{"compound": "InRu5Y2B2", "space_group": "P4/mbm", "method": "DFT-r2SCAN", "volume-normalized absorption cross section of a small nanosphere in water (400–700 nm) [μm²/μm³]": 15, "volume-normalized absorption cross section of a small nanosphere in water (700–1350 nm) [μm²/μm³]": 5.8}
{"compound": "ZnAu4Sr2Si3", "space_group": "P-4m2", "method": "DFT-r2SCAN", "volume-normalized absorption cross section of a small nanosphere in water (400–700 nm) [μm²/μm³]": 23, "volume-normalized absorption cross section of a small nanosphere in water (700–1350 nm) [μm²/μm³]": 6.9}
{"compound": "CuTaGe2", "space_group": "P4/nmm", "method": "DFT-r2SCAN", "volume-normalized absorption cross section of a small nanosphere in water (400–700 nm) [μm²/μm³]": 10, "volume-normalized absorption cross section of a small nanosphere in water (700–1350 nm) [μm²/μm³]": 3.2}
{"compound": "YZrZn4", "space_group": "Pmmm", "method": "DFT-r2SCAN", "volume-normalized absorption cross section of a small nanosphere in water (400–700 nm) [μm²/μm³]": 21, "volume-normalized absorption cross section of a small nanosphere in water (700–1350 nm) [μm²/μm³]": 6.6}